DFT results

a-InGaZnO4, O atom (neighbours Ga at 1.81 Å (which has 4 O), Zn at 1.96 Å (4 O), Zn at 1.96 Å (4 O); 2.81 Å from the defect) at an O vacancy (charge 0; the missing O was bonded to 1 In, 1 Ga and 2 Zn; nearest metals In at 1.7 Å, Ga at 1.7 Å, Zn at 2.4 Å, Zn at 2.8 Å and In at 3.6 Å), broadened by 1 eV, energy scale aligned to the experimental peak of ZnO by LAK with a full core hole on r2SCAN geometries (remark: such values missed their lab check; a learned potential made the glass) -> leading-edge position of the O K-edge XAS at σ_abs = 0.25 Mb 531.68 eV, E_centroid (O K-edge XAS, 528–548 eV) 538.74 eV, O K-edge XAS peak position (1st of 5 peaks) 532.9 eV, photon energy of O K-edge absorption peak 2 of 5 535.2 eV, position of the 3rd of 5 oxygen K-edge X-ray absorption peaks 538.7 eV, O K-edge XANES peak energy (peak 4 of 5) 540.5 eV